Simulation summary

We ran SevenNet-l3i5 (machine-learned potential) on zinc-blende SiGe [F-43m] and found that its Voigt–Reuss–Hill shear modulus is 39.86 GPa, its VRH-averaged elastic modulus E is 102.4 GPa, its total energy with respect to the Imm2 structure is 21.92 meV atom⁻¹, its VRH Poisson's ratio is 0.284, its Vickers hardness predicted by an empirical model is 6.019 GPa and its longitudinal sound speed in the polycrystalline material is 5.882 km/s.

When Cd2 S1 Se1 [#115] is calculated with RPBE, the Voigt–Reuss–Hill shear modulus is 16.23 GPa, the VRH-averaged elastic modulus E is 43.88 GPa, the stiffness matrix element C11 is 78.13 GPa, the stiffness matrix element C12 is 28.54 GPa and the stiffness matrix element C13 is 43.06 GPa.

When C3 Nb1 Ta2 [#71] is calculated with SevenNet-0 (machine-learned potential), the Voigt–Reuss–Hill shear modulus is 131.3 GPa, the VRH-averaged elastic modulus E is 344.9 GPa, the VRH Poisson's ratio is 0.313, the longitudinal sound speed in the polycrystalline material is 6.341 km/s, the aggregate shear-wave velocity VS is 3.308 km/s and the Debye temperature ΘD from the average sound velocity is 490.8 K.

We ran GFN1-xTB (tight binding) on niobium (Nb) and found that its Voigt–Reuss–Hill shear modulus is 33.97 GPa, its VRH-averaged elastic modulus E is 91.65 GPa, its stiffness matrix element C11 is 142.3 GPa, its stiffness matrix element C12 is 80.72 GPa, its stiffness matrix element C44 is 36.26 GPa and its VRH Poisson's ratio is 0.349. Experiment gives Nb (Im-3m) a shear modulus of 37 GPa, a Young's modulus of 103.4 GPa (bcc), a C11 of 247 GPa (single crystal, 300 K), a C12 of 135 GPa (bcc), a C44 of 28.5 GPa (300 K) and a Poisson's ratio of 0.38 (bcc, 293 K).